We ran r2SCAN+rVV10 on orthorhombic Sr2InSbSe5 in Cmc21 and found that its Ps is 26.9 μC cm⁻², its barrier height for polarisation switching, upper bound is 111 meV atom⁻¹, its upper bound on the polar well depth is 111 meV atom⁻¹, its upper bound on the ideal switching field is 58.2 MV/cm and its energy difference ΔE (non-polar reference minus polar structure) is 111 meV atom⁻¹.
When orthorhombic Sr2AlSbSe5 in Cmc21 is calculated with r2SCAN+rVV10, the Ps is 24.1 μC cm⁻², the barrier height for polarisation switching, upper bound is 169 meV atom⁻¹, the upper bound on the polar well depth is 146 meV atom⁻¹, the upper bound on the ideal switching field is 109 MV/cm and the energy difference ΔE (non-polar reference minus polar structure) is 146 meV atom⁻¹.
When monoclinic Sr7Ir4O15 in P21 is calculated with r²SCAN, the Ps is 1.2 μC cm⁻², the barrier height for polarisation switching, upper bound is 4.4 meV atom⁻¹, the upper bound on the polar well depth is 4.4 meV atom⁻¹, the upper bound on the ideal switching field is 65.7 MV/cm and the energy difference ΔE (non-polar reference minus polar structure) is 4.4 meV atom⁻¹.
We ran r2SCAN+U+rVV10 on trigonal Bi3Mn4O12(NO3) in P312 and found that its Ps is 0.0 μC cm⁻².
We ran r2SCAN+rVV10 on Bi5Nb3O15 in Pnc2 and found that its Ps is 59.2 μC cm⁻², its barrier height for polarisation switching, upper bound is 40.9 meV atom⁻¹, its upper bound on the polar well depth is 40.9 meV atom⁻¹, its upper bound on the ideal switching field is 12.2 MV/cm and its energy difference ΔE (non-polar reference minus polar structure) is 40.9 meV atom⁻¹.
We ran r2SCAN+U on monoclinic CaCr2F10 in C2 and found that its Ps is 2.9 μC cm⁻² and its barrier height for polarisation switching, upper bound is 10.1 meV atom⁻¹.
When orthorhombic Li2Ge4O9 in Pca21 is calculated with r²SCAN, the Ps is 3.8 μC cm⁻², the barrier height for polarisation switching, upper bound is 6.2 meV atom⁻¹, the upper bound on the polar well depth is 6.2 meV atom⁻¹, the upper bound on the ideal switching field is 35.9 MV/cm and the energy difference ΔE (non-polar reference minus polar structure) is 6.2 meV atom⁻¹.
We ran r²SCAN on PdGeS in Pca21 and found that its Ps is 135 μC cm⁻², its barrier height for polarisation switching, upper bound is 246 meV atom⁻¹, its upper bound on the polar well depth is 246 meV atom⁻¹, its upper bound on the ideal switching field is 23.8 MV/cm and its energy difference ΔE (non-polar reference minus polar structure) is 246 meV atom⁻¹.